Simulation summary

At the DFT (r2SCAN) level, F substituting for C in 4H-SiC (at the k site of C, total magnetic moment 1 μ_B for q = +2 and 0 μ_B for q = +1) (remark: one charge is never the lowest (negative U); this method missed its lab check) shows a transition level ε(+2/+1) measured from the VBM of 0.68 eV and a transition level ε(+2/+1) measured down from the CBM of 1.93 eV.
At the DD-r2SCAN level, interstitial Ag in β-Si3N4 [P63/m] (in its lowest form at each charge) (remark: not checked against measurements) shows a transition level ε(+1/0) measured from the VBM of 5.21 eV, a linear pressure coefficient of ε(+1/0) − E_VBM of 6 meV/GPa and a pressure derivative of the (+1/0) level depth below the conduction-band minimum of 8 meV/GPa.
At the DFT (r2SCAN) level, Os substituting for Hf in baddeleyite-type HfO2 (spin-polarized, total moment 1 μB at charge state -1 and 0 μB at charge state -2) (remark: this method missed its lab check) shows a transition level ε(-1/-2) measured from the VBM of 3.81 eV and a transition level ε(-1/-2) measured down from the CBM of 0.77 eV.
According to hybrid DFT (HSE06), Au substituting for Zr in triclinic HfZrO4 [P-1] (atomically ordered alloy) (remark: spin-orbit coupling matters here, and is left out; less sure for a partly filled d or f shell; the host's gap may be too narrow) has a transition level ε(+1/-1) measured from the VBM of 1.37 eV, a transition level ε(+1/-1) measured down from the CBM of 4.08 eV, a transition level ε(-1/-2) measured from the VBM of 3.38 eV, a transition level ε(-1/-2) measured down from the CBM of 2.07 eV, a transition level ε(-2/-3) measured from the VBM of 3.80 eV and a transition level ε(-2/-3) measured down from the CBM of 1.65 eV.
According to hybrid DFT (HSE06), substitutional H on the S site in freestanding 2H-WS2 monolayer (remark: such values missed their lab check) has a transition level ε(+1/0) measured from the VBM of 0.71 eV, a donor ionization energy (+1/0) of 1.65 eV, an absolute (+1/0) transition level (vacuum level = 0) of -5.40 eV, an acceptor ionization energy (0/-1) of 1.84 eV, a transition level ε(0/-1) measured down from the CBM of 0.52 eV and an absolute (0/-1) transition level (vacuum level = 0) of -4.27 eV.
At the hybrid DFT (HSE06) level, Pd substituting for Al in alpha-Al2O3 [R-3c] (remark: less sure for a partly filled d or f shell; the host's gap may be too narrow) shows a transition level ε(-2/-3) measured from the VBM of 6.66 eV and a transition level ε(-2/-3) measured down from the CBM of 1.45 eV.
According to hybrid DFT (HSE06), Ta at an interstitial site in 2H-MoS2 (remark: a lower state may be missing; spin-orbit coupling matters here, and is left out; less sure for a partly filled d or f shell; a charge may not be stable; this method missed its lab check) has a transition level ε(+3/+2) measured from the VBM of 0.15 eV and a transition level ε(+3/+2) measured down from the CBM of 1.30 eV.
According to hybrid DFT (HSE06), Rh substituting for Zr in monoclinic ZrO2 (spin-polarized, total moment 1 μB at charge state 0 and 0 μB at charge state -1) has an acceptor ionization energy (0/-1) of 1.81 eV and a transition level ε(0/-1) measured down from the CBM of 3.48 eV.
At the DD-r2SCAN level, Ag on Al's site in wurtzite AlN [P63mc] (in its lowest form at each charge) (remark: not checked against measurements) shows an acceptor ionization energy (0/-1) of 2.22 eV, a linear pressure coefficient of ε(0/-1) − E_VBM of 6 meV/GPa and a pressure derivative of the (0/-1) level depth below the conduction-band minimum of 38 meV/GPa.
At the HSE06 on r2SCAN geometries level, interstitial Y in organosilicate glass (SiCOH) with a CH3/Si ratio of 2/3 (mean of per-cell minimum-energy sites) (remark: not checked against measurements; the glass is a bond-switching model) shows a transition level ε(+2/+1) measured from the VBM of 2.23 eV and a transition level ε(+1/0) measured from the VBM of 5.62 eV.
At the hybrid DFT (HSE06) level, substitutional N in c-Si (remark: this method missed its lab check) shows a transition level ε(+1/0) measured from the VBM of 0.38 eV, a donor ionization energy (+1/0) of 0.76 eV, an acceptor ionization energy (0/-1) of 0.92 eV and a transition level ε(0/-1) measured down from the CBM of 0.22 eV. In experiments on Si (Fd-3m), the defect level below the conduction band is 45 meV (for N, donor, 1s(A1) ground state) and the defect level below the conduction band is 0.19 eV (for N, donor).
According to HSE06 + a hydrogenic model with r2SCAN's band mass, P on Ga's site in wurtzite GaN [P63mc] (remark: the host's gap may be too narrow) has a transition level ε(+2/+1) measured from the VBM of 3.10 eV, a transition level ε(+2/+1) measured down from the CBM of 0.11 eV, a transition level ε(+1/0) measured from the VBM of 3.19 eV and a donor ionization energy (+1/0) of 0.03 eV.